Simulation summary

Ba1 O6 Sr1 W1 Y1 [P-1]
functional: r2SCAN+U shifted to the HSE06 gap
long-wavelength refractive index: 2.20
high-frequency dielectric constant: 4.83
n at 589 nm: 2.37
long-wavelength birefringence: 0.061
Δn at 589 nm: 0.827
optical absorption edge at 1 μm⁻¹ (direct transitions only): 1.57 eV

C11H16Cl3N5Pd [P-1]
functional: r²SCAN
r2SCAN band gap without spin-orbit coupling: 2.55 eV